Au6 cluster adsorbed on clean TaC(100), lowest-energy structure found, unreacted with the surface
functional: PBEsol
remark: the same calculation in r2SCAN+rVV10 missed its lab check; a larger cell may hold a lower, longer shape
energy gain per atom on clustering of isolated adatoms (positive if clustering is favourable): 0.42 eV
energy cost of splitting off one atom as an isolated adatom: 0.58 eV
energy per atom above the bulk-metal reference: 0.49 eV
energy released per atom on forming the adsorbed cluster from free gas-phase atoms (positive if exothermic): 3.25 eV
energy to split into supported clusters of 4 and 2 atoms: 1.08 eV
energy to split into supported clusters of 3 and 3 atoms: 1.11 eV

PH<sub>3</sub> adsorbed on Si(111)-(1×1)-Cl with monolayer Cl termination of the top Si atoms, associative (non-dissociative) adsorption at 0.87 nm⁻²
functional: r²SCAN+rVV10
closest nonbonded contact between adsorbate P and surface Cl: 3.73 Å
largest P-H bond length change upon adsorption: 0.001 Å

amorphous Si3N4 with 4.3 NH2 and 4.3 NH per nm², reaction N-H* + MoCl5 → N-MoCl4* + HCl at a full inhibitor layer of CF3COOH (bound by CF3COOH + NH2* → C2O2F3* + NH3; 3.4 per nm²), less one molecule per cell,, 1.16 nm² cell
functional: r²SCAN+rVV10
remark: not checked against measurements; its edge-sharing tetrahedra may be unusually reactive; one patch of a glass that a learned potential made; the slab has a lower form
saddle-point energy relative to the isolated reactants: 0.18 eV
activation barrier from the adsorbed state: 1.30 eV
ΔE<sub>TS</sub> = E<sub>TS</sub>(with inhibitor) − E<sub>TS</sub>(without inhibitor), best site on each surface: 1.18 eV
final-state energy with products adsorbed, relative to reactants at infinite separation: -0.03 eV
reaction energy from the separated reactants to the separated products: 0.01 eV

CCO/Mo(321)
functional: rev-vdW-DF2
remark: this method missed its lab check
formation energy referenced to gas-phase CH<sub>4</sub>, H<sub>2</sub>O and H<sub>2</sub>: 1.48 eV

CH<sub>3</sub>C(CH<sub>2</sub>)CH<sub>3</sub> adsorbed on Ru/Si-terminated CsCl-type RuSi(110)
functional: rev-vdW-DF2
shortest adsorbate-to-substrate C–Ru bond distance: 2.29 Å
d<sub>max</sub>(C-C) within the adsorbate: 1.51 Å

gaseous InMe(SH), name: methyl(sulfanyl)indium
functional: ωB97X-D3(BJ)
In–C interatomic distance: 2.180 Å
In–S interatomic distance: 2.410 Å
∠C–In–S: 115 deg

electron-capture-induced dissociation of vapor-phase Cu(C<sub>2</sub>H<sub>4</sub>) into C<sub>2</sub>H<sub>4</sub> and Cu⁻
functional: r²SCAN-D4//ωB97X-D3(BJ)
remark: not checked against measurements
reaction threshold energy from thermochemistry at 0 K: -0.79 eV

low-density amorphous InGaZnO<sub>4</sub> (5.53 g/cm³), Ga atom (bonded to 4 O; 3.44 Å from the defect) at an O vacancy holding two H (charge 0; as two H on metals; the missing O was bonded to 2 In and 2 Zn; nearest metals In at 2.0 Å, Zn at 2.2 Å, In at 2.3 Å, Zn at 2.5 Å and Zn at 3.5 Å)
functional: r2SCAN
remark: not checked against measurements; a learned potential made the glass; with the core hole its sign may differ
Ga 1s binding energy shift in the initial-state approximation, relative to the Ga mean in the pristine film: -0.28 eV
initial-state ΔBE(Ga 1s) vs. the same atom without the defect: -0.02 eV